First-principles data

Formula & Symmetry & System & Method & Result \\
\hline
AgGa4Al3 intermetallic & C2/m & - & DFT (r2SCAN) & mean Bader basin volume (Ag) 20.5 Å³; mean Bader basin volume (Ga) 18.9 Å³; mean Bader basin volume (Al) 13.7 Å³ \\
Ag2MgF5 (silver magnesium fluoride) & Pbcn & - & DFT (r2SCAN) & mean Bader charge (Ag) 1.03 e; mean Bader charge (Mg) 1.79 e; mean Bader charge (F) -0.77 e \\
BiIn2S4 & P4/nnc & - & r²SCAN+rVV10 & distance to the next valence band 0.00 eV \\
Na5V7O14 (sodium vanadium oxide) & P1 & - & r²SCAN+U & magnetic moment 0.5 μB per atom \\
Sr2PdZn3 & Pmm2 & - & DFT (r2SCAN) & plasma frequency 5.17 eV; rms Fermi velocity 6.79 ×10⁵ m/s; resistivity times mean free path 13.7 ×10⁻¹⁶ Ω m²; lowest plasma frequency 4.45 eV; highest plasma frequency 5.70 eV; resistivity times mean free path along best axis 11.3 ×10⁻¹⁶ Ω m² \\
Gd2Rb2TeS3 & P3m1 & - & r²SCAN+rVV10 & largest spin moment within a sphere 6.98 μB \\
C9H8ClNO3 & P-1 & - & r²SCAN+rVV10 & distance to the next valence band 0.20 eV \\
SrCuGaF6 & C2 & - & DFT (r2SCAN) & field gradient Vzz (Sr) -1.54 ×10²¹ V/m²; field gradient's asymmetry (Sr) 0.46; quadrupole coupling size (Sr) 11.4 MHz; highest NQR line (Sr) 1.86 MHz; field gradient Vzz (Cu) -4.27 ×10²¹ V/m²; field gradient's asymmetry (Cu) 0.48 \\
Sc4IrAg3 intermetallic & P4/mmm & - & DFT (r2SCAN) & states at the Fermi level 0.72 per eV per atom \\
YP3O9 & C222_1 & - & DFT (r2SCAN) & formation energy -2.7 eV per atom \\
ScIn2VO6 (scandium indium vanadium oxide) & R3 & - & r²SCAN+U & shear modulus 54.8 GPa; Young's modulus 150 GPa; Poisson ratio 0.37; density 5.93 g/cm³; hydrostatic bulk modulus 185 GPa; universal anisotropy index 1.4 \\
K2VO6P & P2_1/c & - & r²SCAN + SOC & valence spin splitting 0.00 meV; valence spin splitting coefficient α 0.00 eV Å; conduction spin splitting 0.00 meV; conduction spin splitting coefficient α 0.00 eV Å \\
Ag2P3O9 & P6_3/mcm & - & DFT (r2SCAN) & log moment slope with log volume 0.07; hydrostatic bulk modulus 77.9 GPa \\
CaYIr4Ge4 & P4/mmm & 193Ir Mössbauer spectrum & DFT (r2SCAN) & isomer shift against Ir metal (Ir) -0.71 mm/s \\
C5H6N2S & C2/c & - & hybrid DFT (HSE06) & calculated band gap 3.5 eV \\
PbCsPSe4 & Pnma & - & r²SCAN+rVV10 & volume 31 Å³ per atom \\